DFT results

Sr2Pd4Ga3Al in P-4m2 | r2SCAN | nearest neighbours (Pd–Ga): 2.53 Å | nearest neighbours (Pd–Al): 2.57 Å | nearest neighbours (Sr–Pd): 3.32 Å
lithium hexahydroxoplatinate(IV) in P3̄ | r2SCAN+rVV10 | nearest neighbours (O–H): 0.98 Å | nearest neighbours (Pt–O): 2.02 Å | nearest neighbours (Li–O): 2.04 Å
FeCuBi₂O₆ in R3 | r2SCAN+U | nearest neighbours (Fe–O): 1.94 Å | nearest neighbours (Cu–O): 1.98 Å | nearest neighbours (Bi–O): 2.29 Å
Pa₉LiO₂₀ in P1̄ | r2SCAN | nearest neighbours (Pa–O): 2.25 Å | nearest neighbours (Li–O): 2.46 Å
RhCoFeV in I4̄m2 | r2SCAN | nearest neighbours (Co–Rh): 2.59 Å | nearest neighbours (V–Fe): 2.59 Å
Nb₂Ba₅O₁₀ in Cmc2₁ | r2SCAN | nearest neighbours (Nb–O): 1.88 Å | nearest neighbours (Ba–O): 2.48 Å
Cu₂La₃B₂N₃ in I4/mmm | r2SCAN | nearest neighbours (B–N): 1.43 Å | nearest neighbours (Cu–B): 2.27 Å | nearest neighbours (La–N): 2.55 Å
MgZr2Pd2Zn2 in C2/m | r2SCAN | nearest neighbours (Zn–Zn): 2.47 Å | nearest neighbours (Pd–Zn): 2.57 Å | nearest neighbours (Mg–Zn): 2.65 Å | nearest neighbours (Zr–Pd): 2.78 Å
PdCoLaGe₂ in I4̄m2 | r2SCAN | nearest neighbours (Co–Ge): 2.47 Å | nearest neighbours (Pd–Ge): 2.47 Å | nearest neighbours (La–Ge): 3.29 Å
TaScBa₂S₆ in R3̄m | r2SCAN | nearest neighbours (Ta–S): 2.41 Å | nearest neighbours (Sc–S): 2.48 Å | nearest neighbours (Ba–S): 3.47 Å
TlBiMgBr6 in P-31c | r2SCAN+rVV10 | nearest neighbours (Mg–Br): 2.68 Å | nearest neighbours (Bi–Br): 2.87 Å | nearest neighbours (Tl–Br): 3.26 Å
Bi₂Au₂Sr in I4/mmm | r2SCAN+rVV10 | nearest neighbours (Au–Au): 2.62 Å | nearest neighbours (Au–Bi): 3.01 Å | nearest neighbours (Sr–Au): 3.52 Å
Ga₂MgTe₄ in R3̄m | r2SCAN+rVV10 | nearest neighbours (Ga–Te): 2.53 Å | nearest neighbours (Mg–Te): 2.87 Å
PdSr₃Ge₃ in C2/m | r2SCAN | nearest neighbours (Ge–Ge): 2.42 Å | nearest neighbours (Pd–Ge): 2.61 Å | nearest neighbours (Sr–Ge): 3.15 Å
CrTlO₄Br in C2/m | r2SCAN | nearest neighbours (Cr–O): 1.63 Å | nearest neighbours (Tl–O): 2.22 Å | nearest neighbours (Tl–Br): 2.70 Å
AuCr4Se8 in F-43m | r2SCAN | nearest neighbours (Cr–Se): 2.48 Å | nearest neighbours (Au–Se): 2.50 Å
Al₂Fe₃B₂ in P2/m | r2SCAN | nearest neighbours (B–B): 1.78 Å | nearest neighbours (Fe–B): 2.00 Å | nearest neighbours (Al–B): 2.26 Å
Ga₁₆Ir₇Sc₆ in Fm3̄m | r2SCAN | nearest neighbours (Ir–Ga): 2.54 Å | nearest neighbours (Sc–Ga): 2.81 Å
HgAgNa₂Cl₅ in Cmc2₁ | r2SCAN+rVV10 | nearest neighbours (Hg–Cl): 2.48 Å | nearest neighbours (Ag–Cl): 2.51 Å | nearest neighbours (Na–Cl): 2.78 Å
Mo₂Zr₄C₃P₃ in C2/c | r2SCAN | nearest neighbours (Mo–C): 2.16 Å | nearest neighbours (Zr–C): 2.31 Å | nearest neighbours (Mo–P): 2.58 Å
InNaRbBr₃ in P2₁/m | r2SCAN+rVV10 | nearest neighbours (Na–Br): 2.81 Å | nearest neighbours (In–Br): 2.88 Å | nearest neighbours (Rb–Br): 3.41 Å
C₁₀H₁₂N₂ in Cc | r2SCAN+rVV10 | nearest neighbours (H–N): 1.03 Å | nearest neighbours (C–H): 1.08 Å | nearest neighbours (C–N): 1.30 Å | nearest neighbours (C–C): 1.39 Å
MoNb₃SeS₇ in R3m | r2SCAN+rVV10 | nearest neighbours (Mo–S): 2.43 Å | nearest neighbours (Nb–S): 2.47 Å | nearest neighbours (Mo–Se): 2.54 Å
Pd₂La₂AsPO₂ in P4mm | r2SCAN | nearest neighbours (Pd–P): 2.38 Å | nearest neighbours (La–O): 2.40 Å | nearest neighbours (Pd–As): 2.50 Å